Simulation summary

- 3C-SiC in F-43m, Au on Si's site, 3C polytype, charge -1, spin 1, about C3v symmetry, nucleus: C with 4 Si at 1.87 to 1.90 Å, 4.78 Å from the atom with the most spin, mean of 6 alike: DD-PBE0 on HSE06 geometries (remark: the ground state is unsure) isotropic ¹³C hyperfine coupling constant 8.88 MHz, ¹³C anisotropic hyperfine parameter b (A∥ = a + 2b) 1.77 MHz, local spin population from Voronoi analysis 0.033 electrons
- cubic carbon in Fd-3m, #227, point defect Nb_C, charge -1, spin 1, about Td symmetry, nucleus: C with 4 C at 1.52 to 1.54 Å, 5.07 Å from the atom with the most spin, mean of 12 alike: DD-PBE0 on HSE06 geometries isotropic ¹³C hyperfine coupling constant 1.49 MHz, ¹³C anisotropic hyperfine parameter b (A∥ = a + 2b) 0.10 MHz, local spin population from Voronoi analysis 0.001 electrons